Formula & System & Method & Remark & Energy with respect to surface-adsorbed B [eV] \\
\hline
B absorbed interstitially just under the Si-terminated (112) surface of WSi$_{2}$ (tetragonal) & 1.2 B atoms/nm², lowest-energy site 2.15–4.3 Å below the surface & BEEF-vdW on rescaled rev-vdW-DF2 geometries & the same calculation in rev-vdW-DF2 missed its lab check on pure metals; reference state: metastable, as a structure with a displaced host atom lies lower & -0.34 \\